Calculated properties

glassy Ge₂₆Si₁₈Te₁₉Se₃₇ (at.%)
functional: r2SCAN+rVV10
remark: a learned potential made the glass; this method failed its lab check; its conductivities tend to be low
Allen-Feldman thermal conductivity at 300 K: 0.151 W/(m K)
thermal diffusivity at 300 K: 0.118 mm²/s

amorphous Zn43Sn40Hf17 oxide
functional: r2SCAN+rVV10
remark: a learned potential made the glass; this method failed its lab check; its conductivities tend to be low
Allen-Feldman thermal conductivity at 300 K: 0.810 W/(m K)
thermal diffusivity at 300 K: 0.309 mm²/s

glassy (SiO₂)₀.₈₄₄(La₂O₃)₀.₁₅₆
functional: r2SCAN+rVV10
remark: a learned potential made the glass; this method failed its lab check; its conductivities tend to be low
Allen-Feldman thermal conductivity at 300 K: 0.679 W/(m K)
thermal diffusivity at 300 K: 0.361 mm²/s

glassy Si₀.₇Al₀.₁₆Zr₀.₁₄ON₀.₆₁
functional: r2SCAN+rVV10
remark: a learned potential made the glass; this method failed its lab check; its conductivities tend to be low
Allen-Feldman thermal conductivity at 300 K: 0.971 W/(m K)
thermal diffusivity at 300 K: 0.475 mm²/s

amorphous B49N27Si18C6 at 2.467 g/cm³
functional: r2SCAN+rVV10
remark: a learned potential made the glass; this method failed its lab check; its conductivities tend to be low
Allen-Feldman thermal conductivity at 300 K: 1.20 W/(m K)
thermal diffusivity at 300 K: 0.559 mm²/s

glassy (SiO₂)₀.₆₆₇(K₂O)₀.₂(P₂O₅)₀.₁₃₃
functional: r2SCAN+rVV10
remark: a learned potential made the glass; this method failed its lab check; its conductivities tend to be low
Allen-Feldman thermal conductivity at 300 K: 0.527 W/(m K)
thermal diffusivity at 300 K: 0.310 mm²/s

amorphous Sn7Te62S31
functional: r2SCAN+rVV10
remark: a learned potential made the glass; this method failed its lab check; its conductivities tend to be low
Allen-Feldman thermal conductivity at 300 K: 0.144 W/(m K)
thermal diffusivity at 300 K: 0.119 mm²/s

an amorphous solid of 43.1% SiO2, 56.9% PbO by moles
functional: r2SCAN+rVV10
remark: a learned potential made the glass; this method failed its lab check; its conductivities tend to be low
Allen-Feldman thermal conductivity at 300 K: 0.391 W/(m K)
thermal diffusivity at 300 K: 0.217 mm²/s

glassy Te₆₀Ge₄₀
functional: r2SCAN+rVV10
remark: a learned potential made the glass; this method failed its lab check; its conductivities tend to be low
Allen-Feldman thermal conductivity at 300 K: 0.156 W/(m K)
thermal diffusivity at 300 K: 0.124 mm²/s

glassy Ag₇Sb₂₅Se₆₈ (at.%)
functional: r2SCAN+rVV10
remark: a learned potential made the glass; this method failed its lab check; its conductivities tend to be low
Allen-Feldman thermal conductivity at 300 K: 0.170 W/(m K)
thermal diffusivity at 300 K: 0.123 mm²/s

glassy Al₀.₇Si₀.₃O₀.₆₆N₀.₆₆
functional: r2SCAN+rVV10
remark: a learned potential made the glass; this method failed its lab check; its conductivities tend to be low
Allen-Feldman thermal conductivity at 300 K: 1.41 W/(m K)
thermal diffusivity at 300 K: 0.617 mm²/s

glassy Hf₂₅.₂La₇.₃Ti₂.₁O₆₅.₅
functional: r2SCAN+rVV10
remark: a learned potential made the glass; this method failed its lab check; its conductivities tend to be low
Allen-Feldman thermal conductivity at 300 K: 0.787 W/(m K)
thermal diffusivity at 300 K: 0.325 mm²/s

glassy Si₂₁Se₂₁S₅₈ (at.%)
functional: r2SCAN+rVV10
remark: a learned potential made the glass; this method failed its lab check; its conductivities tend to be low
Allen-Feldman thermal conductivity at 300 K: 0.164 W/(m K)
thermal diffusivity at 300 K: 0.133 mm²/s

amorphous Si83Zr17 oxynitride with 16% N
functional: r2SCAN+rVV10
remark: a learned potential made the glass; this method failed its lab check; its conductivities tend to be low
Allen-Feldman thermal conductivity at 300 K: 0.818 W/(m K)
thermal diffusivity at 300 K: 0.450 mm²/s

glassy SiO₂–Al₂O₃ (87 mol% SiO₂, 13 mol% Al₂O₃)
functional: r2SCAN+rVV10
remark: a learned potential made the glass; the cells have voids; this method failed its lab check; its conductivities tend to be low
Allen-Feldman thermal conductivity at 300 K: 0.939 W/(m K)
thermal diffusivity at 300 K: 0.535 mm²/s

glassy HfO₂–SiO₂–ZrO₂ (67 mol% HfO₂, 26 mol% SiO₂, 7 mol% ZrO₂)
functional: r2SCAN+rVV10
remark: a learned potential made the glass; this method failed its lab check; its conductivities tend to be low
Allen-Feldman thermal conductivity at 300 K: 0.696 W/(m K)
thermal diffusivity at 300 K: 0.300 mm²/s